Simulation summary

Within r²SCANh, Ag(BF4)F [P4/n, no. 85] is found to have a heat of formation of -2.35 eV atom⁻¹.
Within DFT (r2SCAN), CdZn2CrN4 [I-4] is found to have a heat of formation of -0.12 eV atom⁻¹.
Within r²SCAN+rVV10, Ge3MoSe6 [P2/c, no. 13] is found to have a heat of formation of -0.27 eV atom⁻¹.
Within hybrid DFT (HSE06), SrNi6PtAl6O18 [R-3, no. 148] is found to have a heat of formation of -2.21 eV atom⁻¹.
Within DFT (r2SCAN), Sr2RhO5 [Pnma, no. 62] is found to have a heat of formation of -1.94 eV atom⁻¹.
MgNi3CoMnO7 [C2/m] was studied in hybrid DFT (HSE06), where its heat of formation equals -1.70 eV atom⁻¹.
TiPd3Si3 [Immm] was studied in DFT (r2SCAN), where its heat of formation equals -0.60 eV atom⁻¹.
Within DFT (r2SCAN), Fe12BP5 [P-62m, no. 189] is found to have a heat of formation of -0.29 eV atom⁻¹.
Within DFT (r2SCAN), MnBe4Al [P6_3mc, no. 186] is found to have a heat of formation of -0.18 eV atom⁻¹.
Within r²SCAN+rVV10, Bi2IrSe5 [P-1, no. 2] is found to have a heat of formation of -0.35 eV atom⁻¹.
W3Te4 [R-3, no. 148] (spin polarisation off) was studied in r²SCAN+rVV10, where its heat of formation equals -0.06 eV atom⁻¹.
Fe2SiO4 [Fddd, no. 70] was studied in DFT (r2SCAN), where its heat of formation equals -1.95 eV atom⁻¹. As measured, Fe2SiO4 (fayalite, Pnma) has a formation enthalpy of -1479.9 kJ/mol (298 K).
2H α-In2Se3 [P63mc] was studied in r²SCAN+rVV10, where its heat of formation equals -0.68 eV atom⁻¹. Experiment gives In2Se3 (hexagonal) a formation enthalpy of -343 kJ/mol.
Zn2In2Se5 [C2] was studied in r²SCAN+rVV10, where its heat of formation equals -0.75 eV atom⁻¹.
Fe7V3O16 [P1, no. 1] was studied in r²SCAN+U, where its heat of formation equals -1.90 eV atom⁻¹.
Within r²SCAN+rVV10, HfSbPS6 [P2_1/c, no. 14] is found to have a heat of formation of -0.74 eV atom⁻¹.